HSE run on BaZn2Al [R-3m, #166] finished: enthalpy of formation = -0.19 eV/atom
PET-OMat-S (machine-learned potential) run on PbCdTe2 [Pmc21, #26] finished: enthalpy of formation = -0.35 eV/atom
PET-MAD-S 1.6 (machine-learned potential) run on RbCdYBrCl5 [P1] finished: enthalpy of formation = -2.13 eV/atom
r²SCAN run on Cs3AgMoWO8 [P3m1] finished: enthalpy of formation = -2.08 eV/atom